Simulation summary

When SnPbSTe (Amm2, orthorhombic) is calculated with MS2 (remark: doubtful: it includes the strain energy of another functional's geometry), the energy of formation is -0.27 eV per atom. We ran DFT (PBE) on Re2S3Te (P3m1) (remark: doubtful: it includes the strain energy of another functional's geometry) and found that its energy of formation is -0.14 eV per atom.